Computed values

We ran ωB97M-V//r²SCAN+rVV10 on the reaction O-[C3H9Si]* + HfI4 → O-HfI3* + [C3H9Si]I at a full inhibitor layer of (dimethylamino)trimethylsilane (bound by SiMe3(NMe2) + H* → SiC3H9* + C2H7N; 2.5 per nm²) on a-HfO₂ (6.7 OH/nm²) (lateral cell area: 1.19 nm²) (remark: not checked against measurements; one patch of a glass that a learned potential made) and found that its transition-state level, with the zero of energy at the separated reactants is 0.87 eV, its surface reaction barrier starting from the adsorbed state is 2.32 eV, its reaction energy from the separated reactants to the adsorbed products is -0.93 eV and its overall energy change of reaction from isolated reactants to isolated products is -1.50 eV.
When the reaction [C8H17S]* + MoCl5 → Cl* + [C8H17S]MoCl4 at a full inhibitor layer of 1-octanethiol (bound by OctSH → C8H17S* + ½ H2; 6.1 per nm²) on bare W(110) (1.48 nm² cell) is calculated with rev-vdW-DF2//r²SCAN+rVV10 (remark: not checked against measurements; a higher saddle may lie on the way; the top may be a constrained point on the way into the layer), the transition-state level, with the zero of energy at the separated reactants is 2.45 eV.
We ran r²SCAN+rVV10 on the reaction C7H5O* + H2 → benzaldehyde + H* at a full inhibitor layer of benzaldehyde (bound by benzaldehyde → C7H5O* + ½ H2; 2.5 per nm²) on bare Ru(0001) (1.57 nm² cell) (remark: this method missed its lab check on layers' densities and losses) and found that its transition-state level, with the zero of energy at the separated reactants is -0.08 eV, its max ΔE‡ from a minimum on the path is 0.20 eV, its reaction energy from the separated reactants to the adsorbed products is -0.79 eV, its overall energy change of reaction from isolated reactants to isolated products is 2.53 eV and its byproduct desorption energy, E_des is 3.32 eV.